Simulation summary

compound & space group & case & theory & remark & result \\
\hline
Cs2RbOsO4 & C2 & 189Os Mössbauer spectrum & r²SCAN & - & quadrupole coupling eQV_zz at the Os site 33.63 mm/s; principal component of the electric field gradient at the osmium site 47.2 ×10²¹ V/m²; EFG asymmetry parameter η at the Os site 0.99 \\
amorphous Si91La9 oxide & - & - & r2SCAN+U with HSE06's shift & a learned potential made the glass & theoretical Tauc gap 6.675 eV; n at 633 nm 1.529 \\
Co$_2$FeO$_4$ (iron cobaltite) & P4$_1$22, No. 91 & - & r2SCAN+U & - & principal component of the electric field gradient at the iron site -2.75 ×10²¹ V/m²; EFG asymmetry parameter η at the Fe site 0.35 \\
MgSeO3 & Pnma & Fe on Mg's site, in the growth that favours it most & r2SCAN with HSE06 band edges & - & ΔH$_f$ (E$_F$ = E$_{VBM}$ + E$_g$/2) 0.96 eV \\
ZnCaBa & Cmcm, No. 63 & - & r2SCAN+rVV10 & - & density of states at the Fermi level 0.70 per eV per atom; bare Sommerfeld coefficient 4.95 mJ/(mol K²) \\
NdTe$_2$Se & Cmcm, No. 63 & - & r2SCAN+rVV10 & - & visible light transmission (VLT) through a 10 nm film 55 % \\
In$_2$AgPSe$_2$ & I-4m2, No. 119 & - & GW (G0W0@r2SCAN) & - & theoretical band gap 0.94 eV \\
Al$_2$YLa$_6$ & C2/m, No. 12 & - & r²SCAN & - & principal component of the electric field gradient at the yttrium site 4.21 ×10²¹ V/m²; EFG asymmetry parameter η at the Y site 0.15; principal component of the electric field gradient at the aluminum site 1.13 ×10²¹ V/m²; EFG asymmetry parameter η at the Al site 0.26; abs(C$_Q$) for Al 4.00 MHz; highest zero-field quadrupole resonance frequency of the Al nuclei 1.18 MHz \\